First-principles data

ωB97M(2) with measured sublimation enthalpies gives the reaction Mo(CH2CHCH2)4(g) + 2 CH3CH(CH3)OH(g) → Mo(s) + 2 CH3C(CH3)O(g) + 4 CH3CHCH2(g) (remark: the same calculation in ωB97M-V missed its lab check) a reaction enthalpy at 298 K of -1.05 eV.
r²SCAN predicts that hexagonal RuHfP (remark: not checked against measurements; the lattice has imaginary phonons at 295 K in one or more functionals) has a Hf s contribution to the projected density of states at the Fermi level of 1 %, a Hf-p fraction of the projected DOS at the Fermi energy of 1 %, a Hf d contribution to the projected density of states at the Fermi level of 41 %, a Ru s contribution to the projected density of states at the Fermi level of 1 %, a Ru-p fraction of the projected DOS at the Fermi energy of 2 % and a Ru d contribution to the projected density of states at the Fermi level of 43 %.
ωB97X-D3(BJ) gives gaseous WO2I2⁺ (doublet, cation of: diiododioxotungsten) a Hirshfeld charge q(W) of 0.76 e, a Hirshfeld charge on each O atom of -0.23 e, a Hirshfeld charge on each I atom of 0.35 e, a Hirshfeld spin population on the W atom of -0.06, a Hirshfeld N<sub>α</sub> − N<sub>β</sub> for each O atom of 0.00 and a Hirshfeld N<sub>α</sub> − N<sub>β</sub> for each I atom of 0.53.
TASK gives missing O atom with H added, near the boundary of amorphous Al<sub>2</sub>O<sub>3</sub> on amorphous In<sub>3</sub>GaZn<sub>2</sub>O<sub>8</sub> (d<sub>int</sub> = 2.6 Å (in a-In<sub>3</sub>GaZn<sub>2</sub>O<sub>8</sub>, from interface #1)) (remark: one site in one model; the glass itself may hold the carrier; the passivant doesn't stay bonded at the defect; includes a wider rearrangement of the stack; its depth differs with its charge; the same calculation in HSE06 missed its lab check) a +3/+1 CTL referenced to the VBM of amorphous In<sub>3</sub>GaZn<sub>2</sub>O<sub>8</sub> of 1.42 eV.
r²SCAN on r²SCAN+rVV10 geometries gives a C atom (in C5H6F3O2; bonded to H, O and 2 C) of reacted trifluoroacetylacetone (enol) (turned into C5H6F3O2 (with H from the slab, on Si)) on H/Si(100)-(2×1) (1 ML, one H per dimer atom) (coverage 0.85 × 10¹⁴ cm⁻²) (remark: other products may be lower) an initial-state Bader charge of C (no core hole) of 0.56 e, a Q<sub>Bader</sub> of C (final state, incl. core-hole charge) of -0.55 e and an adsorbate's uptake of Bader electrons in response to core ionisation (overstates the charge transfer) of 0.16.
r²SCAN predicts that wurtzite-structure Al<sub>0.83</sub>Sc<sub>0.17</sub>N with 12.5% anion-site occupancy by oxygen and 4.17% charge-compensating metal-site vacancies (no applied stress, one SQS realization with cell contents Al<sub>38</sub>Sc<sub>8</sub>N<sub>42</sub>O<sub>6</sub>) (remark: the same calculation in r2SCAN+rVV10 missed its lab check) has an ε<sub>∞</sub> perpendicular to c of 4.34 and a high-frequency dielectric constant parallel to the c axis of 4.56.
HSE06 ΔSCF on r²SCAN+rVV10 geometries gives a surface Hf atom (bonded to 5 O, and to S of the adsorbate; 0.8 Å below the adsorbate-free surface's top heavy atom) beside reacted EtSH (split into C2H5S (on Hf) and H (on O)) on bare monoclinic HfO2(001) (coverage 0.95 per nm²) (remark: its lab check passed, but had no case like this; the surface is metastable, as it has a lower form; other products may be lower; less sure for a transition metal in a compound) a ΔBE(Hf 4f7/2) vs. the substrate peak of -0.17 eV.
HSE06 gives C on N's site next to a vacancy of O in Si2N2O (space group Cmc21) (charge +2, spin 1/2, about C1 symmetry, nucleus: N with 3 Si at 1.71 to 1.74 Å, 2.84 Å from the atom with the most spin) a ¹⁴N Fermi contact hyperfine constant of 6.52 MHz, a ¹⁴N anisotropic hyperfine constant b (A∥ = a + 2b) of 1.66 MHz, a quadrupolar coupling constant C<sub>Q</sub> for nitrogen-14 of -2.14 MHz, an EFG asymmetry parameter η of 0.06, an integrated spin magnetization in the atom's Voronoi volume of 0.030 electrons and an integrated s spin density inside the atomic PAW sphere of 0.003 electrons.
binary-encounter-Bethe (BEB) theory on Hartree-Fock orbitals with an ωB97M-V threshold predicts that gaseous SiH3(vinyl) (name: vinylsilane) (remark: not checked against measurements) has a total ionisation cross section σ<sub>ion</sub> for 12 eV electrons of 0.244 Å², a total ionisation cross section σ<sub>ion</sub> for 15 eV electrons of 1.24 Å², a total ionisation cross section σ<sub>ion</sub> for 20 eV electrons of 3.33 Å², a total ionisation cross section σ<sub>ion</sub> for 30 eV electrons of 6.39 Å², a total ionisation cross section σ<sub>ion</sub> for 50 eV electrons of 8.65 Å² and a total ionisation cross section σ<sub>ion</sub> for 70 eV electrons of 8.97 Å².
r²SCAN+rVV10 gives an Y_Al + O_N complex at the (10-10)-plane 180° domain wall in wurtzite AlN (IDB* (zigzag) domain wall, defect charge +1, positions (0.333, 0.667, 0) and (-0.333, 0.333, 0) in units of the non-polar parent lattice vectors, 93 Å² of wall per defect) (remark: not checked against measurements; uncorrected for its images' field, which can attract the wall) a binding energy between defect and domain wall, E<sub>b</sub> > 0 for attraction of 0.202 eV and a magnitude of ΔE between the domains on either side of the wall of 0.000 eV.
r²SCAN-D4//ωB97X-D3(BJ) gives the gas-phase ion-pair formation e⁻ + TaO2 → TaO⁺ + O⁻ + e⁻ (remark: not checked against measurements) a thermochemical onset at 0 K of 13.40 eV.
optB88-vdW//r²SCAN+rVV10 predicts that the reaction InMe3 → InC2H6* + CH3* (InMe3 = trimethylindium) on amorphous Al2O3 with 7.2 OH per nm² (1.11 nm² cell) (remark: not checked against measurements; one patch of a glass that a learned potential made; the slab has a lower form) has an energy change from isolated reactants to adsorbed products, surface annealed of -1.44 eV.
RPBE on r²SCAN geometries gives Al<sub>i</sub> diffusion in WN (space group Pm-3m) (remark: not checked against measurements; a structure wasn't relaxed in its final electronic state) a migration energy for three-dimensional diffusion of 6.97 eV and a dissolution energy of Al at the rate-limiting saddle point (reference: bulk aluminum) of 5.68 eV.
HSE06 on r²SCAN geometries gives an In atom (neighbours O at 2.12, 2.17, 2.19, 2.24, 2.24 and 2.25 Å; nearest metal In at 3.19 Å; 2.73 Å from the defect) at interstitial H (charge +1; as a hydroxyl; nearest metals In at 2.7 Å, In at 2.7 Å, Ga at 2.9 Å, In at 3.6 Å and Ga at 4.0 Å) in low-density non-crystalline InGaZnO<sub>4</sub> (mass density 5.53 g/cm³) (remark: such values missed their lab check, which had only other elements; a learned potential made the glass; the sign means little, as η is near 1) a quadrupole coupling constant C_Q of ¹¹⁵In of -173 MHz and an EFG asymmetry parameter η of 0.91.
HSE06 ΔSCF on r²SCAN+rVV10 geometries predicts that a Si atom (bonded to O and 3 C) of intact adsorbed SiMe3(OEt) on dried amorphous SiO2, with strained, exposed Si and 1.4 free OH per nm² (coverage 0.69 per nm²) (remark: not checked against measurements; one small patch, and a learned potential made the glass; the surface is metastable, as it has a lower form) has a core-level Si 2p3/2 binding-energy shift (relative to Si bonded to O and 3 C in gaseous SiMe3(OEt)) of 1.31 eV.
LAK ΔSCF on r²SCAN geometries gives an O atom (neighbours Zn at 1.99 Å (which has 4 O), In at 2.16 Å (5 O), In at 2.17 Å (6 O), In at 2.46 Å (3 O); 2.4 Å from the defect) at an O vacancy (charge 0; the missing O was bonded to 3 In and 1 Ga; nearest metals In at 1.4 Å, Ga at 2.1 Å, In at 2.3 Å, In at 2.6 Å and Zn at 3.3 Å) in amorphous oxide with a metal composition of In:Ga:Zn = 3:2:1 (remark: not checked against measurements; a learned potential made the glass; it may ionize in a larger cell) a XPS chemical shift ΔE<sub>b</sub> of the O 1s level relative to its mean in the defect-free film of 0.05 eV.
transition-state theory on RPBE with r²SCAN+rVV10's prefactor predicts that a single Al adatom at a square-microfacet (A-type) step on the Cu(111) surface (remark: the same calculation in r2SCAN+rVV10 missed its lab check on barriers; only a scale, as the barrier is under 3 kT) has a terrace hopping rate per path at 25 °C of 6.5e+11 s⁻¹, a terrace hopping rate per path at 100 °C of 8.7e+11 s⁻¹, a terrace hopping rate per path at 250 °C of 1.2e+12 s⁻¹ and a terrace hopping rate per path at 400 °C of 1.4e+12 s⁻¹.
CCSD(T)//PBE0-D3(BJ) gives the gas-phase reaction AgCl(thf) → AgCl + THF (thf: tetrahydrofuran) (remark: not checked against measurements) a bond-breaking enthalpy at 298 K of 101.6 kJ/mol.
scalar-relativistic MP2 gives an isolated pair of neutral Ir atoms (lowest electronic state found, relative to the separate atoms) (remark: not checked against measurements) an interaction energy at a separation of 0.45 Å of 7770.8 eV, an interaction energy at a separation of 0.5 Å of 5428.9 eV and an interaction energy at a separation of 1 Å of 308.2 eV.
rev-vdW-DF2 gives CH<sub>3</sub>C(C)CO* → CH<sub>3</sub>CC* + CO* on Ru(0001) (remark: not checked against measurements) a reaction energy E<sub>rxn</sub>, non-interacting separate adsorbates of -0.46 eV.
DD-PBE0 predicts that O interstitial in amorphous In-Ga-Zn-O (In:Ga:Zn = 1:1:4) (at a site where it rests at charge 0 as a peroxide ion, with O bonded to Zn at 2.00 Å, In at 2.23 Å, and O bonded to Zn at 1.97 Å, Zn at 1.98 Å, Fermi level at the conduction band minimum, against ½O2) (remark: a learned potential made the glass; not checked against measurements, and a related check on crystals missed; one site in one model) has a formation energy of the defect in the 0 charge state of 0.74 eV.
B3LYP-D4/C-PCM predicts that the intermediate in the aqueous oxidation of the Si-H bond of Si-H on the dimer of a nine-atom cage cut from Si(100) and capped with H (a cluster model of silicon) by HO2⁻ (3 further explicit waters, etchant at 1 mol/L, multistep oxidation; at this point: adduct) has a Si–H(leaving group) distance of 1.497 Å, a Si–O distance to the incoming group of 1.879 Å and a ∠(new ligand–central atom–leaving group) of 90 °.
PBEsol predicts that a Sc vacancy defect (Vac<sub>Sc</sub>) in L12 ScAl<sub>3</sub> (remark: not checked against measurements) has a relaxation volume of -5.7 Å^3, a formation energy sensitivity to equibiaxial tensile strain in the (001) plane, ∂E<sub>form</sub>/∂ε of 51 meV/% and a slope of defect formation energy vs. axial tensile strain, uniaxial stress in the [100] direction of 21 meV/%.
r²SCAN+rVV10 gives pseudomorphic Ir on Au(111) (3 monolayers) a workfunction of 5.30 eV, a nearest-neighbor distance from the first layer to substrate Au of 2.83 Å, a Bader atomic charge averaged over the first layer of 0.00 e, a size of the outermost atomic layer's Hirshfeld spin moment, per atom of 0.00 μB and a d-band center of the topmost atomic layer (E<sub>F</sub> = 0) of -1.96 eV.